{"compound": "Hf2GaSb3", "space_group": "P-4m2, no. 115", "method": "PET-MAD-S 1.6 (machine-learned potential)", "lowest optical phonon at the zone centre (negative if imaginary) [cm⁻¹]": 68.67}